{"formula": "C₆H₅CuN₄O₂S", "sg": "P2₁/c", "xc": "r²SCAN+rVV10", "electron density of states mass [m_e]": 6.3, "effective density of conduction states at 300 K [per cm³]": 3.9e+20, "distance to the next conduction band [eV]": 0.00, "hole mass [m_e]": 6.8, "hole density of states mass [m_e]": 9.0, "effective density of valence states at 300 K [per cm³]": 6.8e+20}
{"formula": "SrAg₂Al₁₀", "sg": "Fmmm", "xc": "r²SCAN", "bulk modulus [GPa]": 77}
{"formula": "NaSbCl2F4", "sg": "P42/m", "xc": "r²SCAN", "mean electron mass [electron masses]": 0.95}
{"formula": "RbCeScCl₆", "sg": "C2/c", "xc": "r²SCAN+U", "mean Bader charge (Rb) [e]": 0.90, "mean Bader charge (Ce) [e]": 1.96, "mean Bader charge (Sc) [e]": 1.77, "mean Bader charge (Cl) [e]": -0.77}
{"formula": "Hf3Pt12Ga", "sg": "P4/mmm", "xc": "r²SCAN", "nearest neighbours (Hf–Pt) [Å]": 2.79, "nearest neighbours (Pt–Ga) [Å]": 2.79, "nearest neighbours (Pt–Pt) [Å]": 2.79}
{"formula": "Ag₃Mg₂SbO₆", "sg": "P3₁12", "xc": "r²SCAN", "bulk over shear modulus": 2.95, "longitudinal sound speed [km/s]": 5.30, "transverse sound speed [km/s]": 2.56, "mean sound speed [km/s]": 2.88, "Debye temperature [K]": 365, "minimum lattice thermal conductivity [W/(m K)]": 1.1}
{"formula": "MnCuZn₂", "sg": "Fm-3m", "xc": "r²SCAN", "net moment [μB per atom]": 0.94}
{"formula": "ScCo₄Sn₂Ge₄", "sg": "I-42m", "xc": "r²SCAN", "reflectance (450 nm) [%]": 49, "reflectance (550 nm) [%]": 52, "reflectance (633 nm) [%]": 52, "reflectance (650 nm) [%]": 52}